Computed values

r²SCAN+U+rVV10 predicts that trigonal TlSrMnBr₆ in P3̄, No. 147 has a principal component of the electric field gradient at the strontium site of 1.96 ×10²¹ V/m², a (Vxx − Vyy)/Vzz at the Sr site of 0.00, a magnitude of the Sr quadrupole coupling constant of 14.5 MHz, a max. NQR freq. (Sr) of 2.41 MHz, a principal component of the electric field gradient at the manganese site of 2.68 ×10²¹ V/m² and a (Vxx − Vyy)/Vzz at the Mn site of 0.00.

r²SCAN+U predicts that monoclinic CdCo₃P₈O₂₄ in C2, No. 5 has a Cd 4d PDOS per atom integrated over occupied states of 9.9, a mean energy of the filled cadmium 4d states measured from the valence band edge of -6.17 eV, a Co 3d PDOS per atom integrated over occupied states of 7.1, a mean energy of the filled cobalt 3d states measured from the valence band edge of -2.22 eV, a P 3p PDOS per atom integrated over occupied states of 1.1 and a mean energy of the filled phosphorus 3p states measured from the valence band edge of -6.50 eV.

DFT-r2SCAN predicts that monoclinic Rb₄AmF₁₀ in C2/m, No. 12 has a magnetic moment per atom of 0.33 μ_B/atom.

DFT-HSE06 gives CaN in C2/m a calculated minimum direct band gap of 1.28 eV.

DFT-r2SCAN predicts that rhombohedral Nb₃V₃Ir₂ in R32, No. 155 has an ε″ (interband, 3 eV) of 17 and an ε″ (interband, 5 eV) of 14.

DFT-r2SCAN predicts that orthorhombic BaOs₂Si₂ in Fddd, No. 70 has an unscreened Drude plasma energy of 2.30 eV, a smallest principal value of unscreened ħω_p of 1.87 eV, a position of the lowest plasmon resonance of 16.67 eV, a solar absorptance at zero transmittance of 56 %, a visible transmittance T_vis at a film thickness of 10 nm of 33 % and a hyperbolic spectral bandwidth Δ(ħω) of 0.00 eV.

DFT-r2SCAN predicts that rhombohedral Mg₂Co₃Sn in R3̄m, No. 166 has a bulk modulus B0 of 104 GPa.

DFT-r2SCAN predicts that tetragonal LiZnGaF₆ in P4₂nm, No. 102 has a V/N of 10.7 Å³/atom.

DFT-r2SCAN gives Mg2Pd2InGa in Pmc21 a formation energy from the elements of -0.52 eV/atom.

r²SCAN+U gives orthorhombic Sr₃Ni₂CmO₈ in Amm2, No. 38 a Cm spin moment magnitude (with SOC) of 6.18 Bohr magnetons and a net μ_spin (SOC) of 7.83 μB per formula unit.

r²SCAN+rVV10 predicts that Sb3As in Pmm2 has a hyperbolic spectral bandwidth Δ(ħω) of 0.23 eV and an average interband ε₂ between 800 and 2500 nm of 63.

DFT-r2SCAN predicts that SrZnO2 in P3121 has a single-crystal elastic constant C11 of 152 GPa, a single-crystal elastic constant C12 of 94.1 GPa, a single-crystal elastic constant C13 of 74.4 GPa, a single-crystal elastic constant C33 of 137 GPa, a single-crystal elastic constant C44 of 35.0 GPa and a single-crystal elastic constant C14 of 2.6 GPa.